Calculated properties

At the r2SCAN level, Sc₅Sb₄S [I4/mmm] (remark: metallic, and in good metals electrons carry most of the heat) shows a ratio of bulk to shear moduli (K/G) of 1.66, a longitudinal sound velocity v_L of 5.06 km s⁻¹, a speed of sound (transverse waves) of 2.93 km s⁻¹, a Debye-averaged speed of sound of 3.25 km s⁻¹, a Θ_D of 335 K and an amorphous limit of the lattice thermal conductivity of 0.73 W m⁻¹ K⁻¹.
At the r²SCAN+U shifted to the HSE06 gap level, KNi2(SeO4)2(OH)·H2O [Cm] shows a n at 589 nm along the indicatrix axis 33° from the crystallographic c axis of 1.75, a refractive index n_b at 589 nm of 1.76 and a principal refractive index at 589 nm (57° from a) of 1.79.